According to r²SCAN shifted to the HSE06 gap, rhombohedral Li8CeO6 (space group R-3) has a refractive index in the long-wavelength limit of 1.78, an optical dielectric constant of 3.16, a RI at 589 nm of 1.81, a long-wavelength refractive-index anisotropy of 0.044, an optical birefringence at 589 nm of 0.048 and an Abbe number of 35.

According to r²SCAN+rVV10, trigonal PbEu2S3 (space group P-3m1) has a current spin polarization of 100 %.

According to r2SCAN, monoclinic Y3Pd2Au (space group P21/m) (remark: metallic, and in good metals electrons carry most of the heat) has a ratio of bulk to shear moduli (K/G) of 3.24, a longitudinal sound velocity of 3.93 km/s, a transverse wave speed cT of 1.84 km/s, a Debye velocity of 2.07 km/s, a Debye temperature TD of 217 K and a lower limit of lattice thermal conductivity of 0.53 W/m·K.

According to r2SCAN, MgPdPt2B (space group P4/mmm) has a ρλ figure of merit along the worst transport axis of 14.7 ×10⁻¹⁶ Ω m².

At the r2SCAN level, Y4SiPS2 (space group P2/m) shows a shortest Y–P bond length of 2.80 Å, a shortest Y–Si bond length of 2.80 Å and a shortest Y–S bond length of 2.86 Å.

At the r²SCAN+U shifted to the HSE06 gap level, monoclinic UMo5O16 (space group P2) shows a refractive index in the long-wavelength limit of 2.46, an optical dielectric constant of 6.06, a RI at 589 nm of 2.79, a long-wavelength refractive-index anisotropy of 0.216, an optical birefringence at 589 nm of 0.586 and a threshold energy for direct absorption of 1 per micrometer of 1.81 eV.

According to r2SCAN, Ca3Rh2Zn3 (space group Pnma) has an enthalpy of formation of -0.46 eV/atom.

According to r²SCAN+rVV10, Ba2Pd2SbAs (space group P-6m2) has an energy width ΔE of the hyperbolic window of 0.45 eV and a mean imaginary part of the interband dielectric function from 800 to 2500 nm of 11.

At the r2SCAN level, orthorhombic Ca3Ni2Ga3 (space group Cmcm) shows a 450 nm reflectance of 53 %, a 550 nm reflectance of 59 %, a 633 nm reflectance of 59 % and a 650 nm reflectance of 59 %.

At the r²SCAN+rVV10 level, hexagonal LaAuSb (space group P63/mmc) shows a ρλ figure of merit along the worst transport axis of 589 ×10⁻¹⁶ Ω m².

At the r²SCAN+rVV10 shifted to the HSE06 gap level, triclinic C12H12BIN8Pb (space group P-1) shows a refractive index in the long-wavelength limit of 1.81, an optical dielectric constant of 3.27, a RI at 589 nm of 1.85, a long-wavelength refractive-index anisotropy of 0.070, an optical birefringence at 589 nm of 0.086 and an Abbe number of 25.

At the r2SCAN level, monoclinic CeNiSb2 (space group P21/m) shows a free-carrier plasma frequency of 2.93 eV, a root-mean-square Fermi velocity of 3.33 ×10⁵ m/s, a ρ0λ product of 21.6 ×10⁻¹⁶ Ω m², a ħω_p,min of 1.62 eV, a ħω_p (max) of 3.59 eV and a product of bulk resistivity and mean free path (ρ0λ) along the optimal axis of 14.2 ×10⁻¹⁶ Ω m².